Within PET-OMat-S+D3(BJ) (machine-learned potential), In2Al2BAs4P [Cm] is found to have a bulk modulus of 72 GPa. V2CrPd [Ama2] was studied in DFT-r2SCAN (remark: doubtful), where its bulk modulus equals 160 GPa. Within EAM (force field), PtAu3Pd2Cu6 [I4mm] (remark: doubtful: it relaxed to a cell whose proportions differ from the given one's by over 8%) is found to have a bulk modulus of 142 GPa. Within DFT-PBEsol, Mg4Rh2Ag3 [P-3m1] is found to have a bulk modulus of 100 GPa. Within DFT-PBEsol, Sc4Ir2Si [R-3m] is found to have a bulk modulus of 126 GPa. Y6PdPtAg4 [I4/mmm] was studied in MACE-MPA-0 (machine-learned potential), where its bulk modulus equals 70 GPa. MgYPd4Sn2 [R-3m] was studied in MACE-MPA-0 (machine-learned potential), where its bulk modulus equals 99 GPa. Within DFT-PBEsol, YPdGe2 [Cmcm] is found to have a bulk modulus of 104 GPa. CsVN2 [Fd-3m] was studied in MACE-MPA-0 (machine-learned potential), where its bulk modulus equals 101 GPa. Within MEAM (force field), Pt2Ni5 [I4/mmm] is found to have a bulk modulus of 207 GPa. Ti8Ni2CuAg [I4/mmm] was studied in MACE-MPA-0 (machine-learned potential), where its bulk modulus equals 133 GPa. Within MACE-MPA-0 (machine-learned potential), CoNiCu4 [Cm] is found to have a bulk modulus of 146 GPa. Pb4SnSe4Te [Cm] was studied in PET-OMat-S (machine-learned potential), where its bulk modulus equals 39 GPa. BaSrMgIn [F-43m] was studied in DFT-PBEsol, where its bulk modulus equals 24 GPa. Within MACE-MPA-0 (machine-learned potential), Ba2SrInGaSn2 [P1] is found to have a bulk modulus of 27 GPa. Within DFT-PBEsol, YAuCuSi2 [I-4m2] is found to have a bulk modulus of 131 GPa. Cu2SiTe3 [Cm] was studied in DFT-PBEsol, where its bulk modulus equals 62 GPa. Within DFT-HSE06, Ba2ZrSnO6 [Fm-3m] is found to have a bulk modulus of 164 GPa. Cu4Pd2Co8NiPt [I4/mmm] was studied in EAM (force field) (remark: doubtful: it relaxed to a cell whose proportions differ from the given one's by over 8%), where its bulk modulus equals 163 GPa. Within DFT-PBEsol, ScZrS3 [P-6c2] is found to have a bulk modulus of 46 GPa. Within DFT-PBEsol, V2Pd [P4/nmm] is found to have a bulk modulus of 201 GPa. Within SevenNet-0 (machine-learned potential), CoCuIn3 [P3m1] is found to have a bulk modulus of 93 GPa. SrPb2Sn3Se9 [C2] was studied in MACE-MPA-0 (machine-learned potential) (remark: doubtful: it relaxed to a cell whose proportions differ from the given one's by over 8%), where its bulk modulus equals 19 GPa. Zr6RuTeSe [P-6] was studied in PET-OMat-S (machine-learned potential), where its bulk modulus equals 109 GPa.